Simulation summary

r²SCAN+rVV10 gives a surface Rh atom (bonded to 9 Rh, and to N of the adsorbate; 0.1 Å above the adsorbate-free surface's top heavy atom) beside intact adsorbed tBuNH2 on adsorbate-free Rh (111) facet (1.01 nm⁻² coverage) a shortest Rh–Rh bond of 2.69 angstrom, a d_max(Rh–Rh) of 2.75 angstrom and a Rh–N bond length to the adsorbate of 2.14 angstrom.